compound, system, functional, remark, initial-state Ga 1s core-level shift (CLS) from the mean Ga binding energy in the defect-free film [eV], initial-state ΔBE(Ga 1s) vs. the same atom without the defect [eV]
amorphous InGaZnO4 of low density (5.53 g/cm³), "Ga atom (neighbours O at 1.80, 1.82 and 1.86 Å; H at 1.69 Å; nearest metal Ga at 3.15 Å; 1.69 Å from the defect) at an O vacancy holding one H (charge -1; as H on metal; the missing O was bonded to 3 In and 1 Ga; nearest metals Zn at 1.4 Å, In at 1.8 Å, In at 2.3 Å, Ga at 3.0 Å and Ga at 3.5 Å)", r2SCAN, "not checked against measurements; a learned potential made the glass; metals trap two of the electrons, and in HSE06 such forms are almost never as stable as charge +1; includes a lasting rearrangement of the glass; without the cell's charged background, about 0.2 eV higher per unit of positive charge; with the core hole its sign may differ", 0.26, 0.52